Compound & Case & Method & Remark & Thermodynamic threshold (T = 0 K) [eV] \\
\hline
gas-phase dissociative electron attachment e⁻ + AlMe2Ph → AlMePh + CH3⁻ & - & B2GP-PLYP-D3(BJ)//ωB97X-D3(BJ) & not checked against measurements & 3.54 \\
the gas-phase dissociative ionization e⁻ + VO → V⁺ + O + 2 e⁻ & - & PBE0-D3(BJ)//ωB97X-D3(BJ) & not checked against measurements & 12.96 \\
the gas-phase dissociative ionization e⁻ + ZrBr → Zr + Br⁺ + 2 e⁻ & - & B2GP-PLYP-D3(BJ)//ωB97X-D3(BJ) & not checked against measurements; includes a large, rough spin-orbit shift; a ground state's spin is unsure; an atom's spin-orbit lowering may be too small & 15.70 \\
dissociative electron attachment to gas-phase Y(OH)$_{3}$ forming OH⁻ and Y(OH)$_{2}$ & - & PBE0-D3(BJ)//ωB97X-D3(BJ) & not checked against measurements & 3.52 \\
the gas-phase ion-pair formation e⁻ + ReCl3 → ReCl2⁺ + Cl⁻ + e⁻ & - & r2SCAN-D4//ωB97X-D3(BJ) & not checked against measurements & 8.60 \\
gas-phase dissociative electron attachment e⁻ + S(OMe)2 → S(OMe) + OCH3⁻ & - & B2GP-PLYP-D3(BJ)//ωB97X-D3(BJ) & not checked against measurements & 1.16 \\
the gas-phase dissociative electron attachment e⁻ + W(iPr)Cl5 → WCl5⁻ + iPr & - & B2GP-PLYP-D3(BJ)//ωB97X-D3(BJ) & not checked against measurements & -2.24 \\
GaI$_{2}$⁻ + Cl dissociation channel of electron attachment to an isolated GaClI$_{2}$ molecule & - & CCSD(T)//ωB97X-D3(BJ) & not checked against measurements & 0.81 \\
the gas-phase dissociative ionization e⁻ + RhOF2 → RhOF + F⁺ + 2 e⁻ & - & ωB97M-V//ωB97X-D3(BJ) & not checked against measurements & 20.59 \\
electron-induced loss of a singly charged hydrogen cation from gas-phase CHFI$_{2}$ leaving neutral CFI$_{2}$ and 2 free electrons & - & r2SCAN-D4//ωB97X-D3(BJ) & - & 17.36 \\
the gas-phase dissociative electron attachment e⁻ + GeMe(vinyl) → Ge(vinyl) + CH3⁻ & - & r2SCAN-D4//ωB97X-D3(BJ) & not checked against measurements & 2.68 \\
gas-phase ion-pair dissociation e⁻ + TaOF$_{3}$ → TaOF$_{2}$⁺ + F⁻ + e⁻ & - & PBE0-D3(BJ)//ωB97X-D3(BJ) & not checked against measurements & 12.19 \\
the gas-phase ion-pair formation e⁻ + GeCl2(NMe2)2 → GeCl(NMe2)2⁺ + Cl⁻ + e⁻ & - & PBE0-D3(BJ)//ωB97X-D3(BJ) & not checked against measurements & 6.94 \\
gas-phase DI channel e⁻ + BHFCl → 2e⁻ + BFCl⁺ + H & - & r2SCAN-D4//ωB97X-D3(BJ) & not checked against measurements & 12.31 \\
electron-induced loss of a singly charged chlorine cation from gas-phase SbOCl$_{3}$ leaving neutral SbOCl$_{2}$ and 2 free electrons & - & ωB97M-V//ωB97X-D3(BJ) & not checked against measurements & 15.56 \\
gas-phase DI channel e⁻ + PtCl(CO)$_{2}$ → 2e⁻ + Pt(CO)$_{2}$⁺ + Cl & - & ωB97M-V//ωB97X-D3(BJ) & not checked against measurements & 10.85 \\
the gas-phase dissociative electron attachment e⁻ + SnF3Br → SnF3⁻ + Br & - & PBE0-D3(BJ)//ωB97X-D3(BJ) & not checked against measurements & -1.01 \\
gas-phase ion-pair dissociation e⁻ + AuCl$_{2}$ → AuCl⁺ + Cl⁻ + e⁻ & - & B2GP-PLYP-D3(BJ)//ωB97X-D3(BJ) & not checked against measurements & 9.33 \\
the gas-phase dissociative ionization e⁻ + borazine → H5B3N3⁺ (SMILES [B]1NBNBN1) + H + 2 e⁻ & - & CCSD(T)//ωB97X-D3(BJ) & not checked against measurements & 11.35 \\
gas-phase dissociative ionization e⁻ + Al(tBu)Cl2 → AlCl2⁺ + tBu + 2 e⁻ & - & CCSD(T)//ωB97X-D3(BJ) & not checked against measurements & 10.89 \\
gas-phase dissociative ionization e⁻ + PhCN → Ph⁺ + CN + 2 e⁻ & parent molecule: benzonitrile & CCSD(T)//ωB97X-D3(BJ) & - & 13.97 \\
gas-phase dissociative electron attachment e⁻ + InMe2Cl → InMe2 + Cl⁻ & - & r2SCAN-D4//ωB97X-D3(BJ) & not checked against measurements & 0.72 \\
gas-phase reaction e + Sn(NCO)$_{4}$ → NCO⁺ + Sn(NCO)$_{3}$ + 2e & - & ωB97M-V//ωB97X-D3(BJ) & not checked against measurements & 15.24 \\
gas-phase DI channel e⁻ + ZnCl(OH) → 2e⁻ + Zn(OH)⁺ + Cl & - & PBE0-D3(BJ)//ωB97X-D3(BJ) & not checked against measurements & 13.14 \\